Simulation summary

An O atom (bonded to 1 In and 2 Zn; 3.17 Å from the defect) at interstitial H (charge +1; as a hydroxyl; nearest metals Zn at 2.4 Å, In at 2.6 Å, Zn at 2.6 Å, Zn at 2.8 Å and In at 2.9 Å) in low-density amorphous structure of InGaZnO$_4$ at 5.24 grams per cubic centimetre was studied in HSE06 on r2SCAN geometries (remark: such values missed their lab check; a learned potential made the glass), where its quadrupole coupling C_Q of ¹⁷O equals 5.44 MHz.

H2 adsorbed on a full inhibitor layer of HCOOH (bound by HCOOH + NH2* → CHO2* + NH3; 4.3 per nm²) on amorphous Si$_3$N$_4$ with 4.3 NH$_2$ and 4.3 NH per 100 Å² of surface (slab cell with a surface area of 1.16 nm²) was studied in r2SCAN+rVV10 (remark: one patch of a glass that a learned potential made; the slab has a lower form), where its change in the cell's dipole moment on adsorption (positive if its positive end points outward) equals 0.00 e Å, its zero-point correction to the adsorption energy equals 0.06 eV and its harmonic entropy of adsorption (250 °C, 1 bar) equals -78 J/(mol K).

An O atom (bonded to 2 In and 1 Zn; 3.80 Å from the defect) at an O vacancy holding two H (charge 0; as two H on metals; the missing O was bonded to 3 In and 1 Zn; nearest metals In at 1.9 Å, In at 2.5 Å, In at 2.5 Å, Zn at 2.6 Å and In at 3.6 Å) in amorphous multicomponent oxide with In, Ga and Zn cations in a mole ratio of 5:1:3 was studied in r2SCAN meta-GGA (remark: not checked against measurements; a learned potential made the glass; with the core hole its sign may differ), where its initial-state O 1s binding-energy shift (relative to its element's mean in the defect-free film) equals -0.54 eV and its initial-state O 1s binding-energy shift (relative to the same atom without the defect) equals 0.03 eV.

F out-diffusion at the Ru(0001) surface (1.7 F atoms/nm², from its most stable site 2.15 to 4.3 Å deep to that on the surface) was studied in r2SCAN+rVV10 + harmonic transition-state theory on rescaled rev-vdW-DF2 geometries and vibrations (remark: not checked against measurements), where its log10 of the rate constant in s⁻¹ (200 °C) equals -2.6, its log10 of the rate constant in s⁻¹ (300 °C) equals 0.1 and its log10 of the rate constant in s⁻¹ (400 °C) equals 2.0.